Calculated properties

Task: estimate the rVV10 result for Mo2 S7 Se1 Ta2 (P3m1).
Answer: mean density of states in a window of roughly ±0.4 eV centred on EF 0.526 states/eV per atom, G_VRH 33.31 GPa, modulus of elasticity (Hill average) 81.85 GPa, single-crystal elastic constant C11 161.0 GPa, single-crystal elastic constant C12 24.06 GPa and single-crystal elastic constant C13 20.60 GPa

Task: estimate the HSE06 result for Ba2Nb2O7 (C2/m) (+3% uniaxial strain along [010], other dimensions held).
Answer: calculated energy gap 5.74 eV